Task: estimate the DFT (r2SCAN) result for Fe₃ZrSi₂ (space group P6/mmm, #191).
Answer: bulk modulus K 157 GPa

Task: estimate the DFT (r2SCAN) result for IrLi₂TeSe₅ (space group P1̄, #2).
Answer: density ρ 6.12 g/cm^3, energy relative to the most stable decomposition products 59 meV/atom, crystal binding energy relative to isolated atoms 3.37 eV per atom and DOS(E_F) 0.43 per eV per atom

Q: What does DFT (r2SCAN) give for the (110) surface plane of MnMo (space group Pm3̄m, #221)?
A: The surface energy is 2.34 J/m².

Q: What does r²SCAN+rVV10 give for SnPtIrSiSb (space group P3̄m1, #164)?
A: The cell volume per atom is 20.2 Å³ per atom.

Task: estimate the DFT (r2SCAN) result for the (112) surface plane of RuWSi (space group Pnma, #62).
Answer: surface energy 2.26 J/m²

Q: What does r²SCAN+U give for V₄CuO₁₁ (space group Cm, #8)?
A: The density ρ is 3.99 g/cm^3 and the energy relative to the most stable decomposition products is 34 meV/atom.

Q: What does DFT (r2SCAN) give for In₄CuIr₄ (space group Imm2, #44)?
A: The density ρ is 12.91 g/cm^3, the energy relative to the most stable decomposition products is 142 meV/atom, the crystal binding energy relative to isolated atoms is 4.71 eV per atom and the DOS(E_F) is 0.50 per eV per atom.

Q: What does r²SCAN+rVV10 give for PtAlCrSe4 (space group P2/m)?
A: The cell volume per atom is 21.8 Å³ per atom.

Q: What does DFT (r2SCAN) give for MoTiSi₂ (space group Pmc2₁, #26) (nonmagnetic calculation)?
A: The density ρ is 5.83 g/cm^3, the crystal binding energy relative to isolated atoms is 5.49 eV per atom and the DOS(E_F) is 0.285 per eV per atom.

Q: What does DFT (r2SCAN) give for Ga₄RhLaGe₂ (space group P4/mmm, #123)?
A: The density ρ is 7.28 g/cm^3, the energy relative to the most stable decomposition products is 23 meV/atom, the crystal binding energy relative to isolated atoms is 4.11 eV per atom and the DOS(E_F) is 0.29 per eV per atom.

Task: estimate the DFT (r2SCAN) result for CoMn₃Ti₂ (space group R3̄m, #166).
Answer: magnetic moment 1.22 μ_B/atom

Q: What does DFT (r2SCAN) give for the (101̄0) surface plane of Sc₁₂SrS₁₉ (space group P6₃/mmc, #194)?
A: The ionization potential is 5.44 eV.

Task: estimate the r²SCAN+DMFT at 600 K with a fixed double counting, paramagnetic result for Cr₂ThGeC (space group Cmcm, #63) (double counting: fixed, bands: r2scan, kelvin: 600).
Answer: band gap of the paramagnetic state from DMFT 0.0 eV, DFT+DMFT mass enhancement factor 1.39, γ per formula unit (DMFT) 11.5 mJ/(mol K²), DMFT long-time local moment along one axis in the paramagnetic state, maximum over sites 0.41 μB and largest unscreened (instantaneous) local moment along one axis within DMFT 2.01 μB

Task: estimate the DFT (r2SCAN) result for YSr₄CsAs₄ (space group P2₁/c, #14).
Answer: cell volume per atom 33.3 Å³ per atom

Task: estimate the DFT (r2SCAN) result for Mg₂SiO₄ (space group Fddd, #70).
Answer: formation energy per atom -2.99 eV per atom
In experiments on Mg2SiO4 (Pnma), the formation enthalpy is -2174 kJ/mol (298 K).

Task: estimate the DFT (r2SCAN) result for Al₄CuNi₃ (space group P4/mmm, #123).
Answer: formation energy per atom -0.57 eV per atom

Task: estimate the DFT (r2SCAN) result for the (210) surface plane of Fr₃OI (space group Pm3̄m, #221).
Answer: surface energy 0.15 J/m²

Q: What does r²SCAN+rVV10 give for Ru₃As₂ (space group C2/m, #12)?
A: The density ρ is 10.34 g/cm^3, the energy relative to the most stable decomposition products is 142 meV/atom, the crystal binding energy relative to isolated atoms is 5.38 eV per atom and the DOS(E_F) is 0.72 per eV per atom.

Q: What does r²SCAN+U give for Fe₁₂V₅O₃₀P (space group C2, #5)?
A: The cell volume per atom is 12.1 Å³ per atom.

Task: estimate the DFT (r2SCAN) result for NbAl₃O₆ (space group C2/m, #12).
Answer: formation energy per atom -3.00 eV per atom

Q: What does DFT (r2SCAN) give for MnTaSi₂ (space group Immm, #71)?
A: The maximum on-site magnetic moment is 1.92 μB, the saturation magnetic polarisation J_s is 0.00 T, the Fermi-level spin polarization magnitude is 0.00 % and the min(E_non-FM) − E_FM is -18 meV per magnetic atom.

Q: What does r²SCAN+rVV10 give for Ti₂OSe₂ (space group P1̄, #2)?
A: The formation energy per atom is -1.91 eV per atom.

Q: What does DFT (r2SCAN) give for ZrScYO₅ (space group P1̄, #2)?
A: The cell volume per atom is 12.6 Å³ per atom.

Q: What does r²SCAN+rVV10 give for Be₂ZnTe₃ (space group Cc, #9)?
A: The magnetic moment is 0.00 μ_B/atom.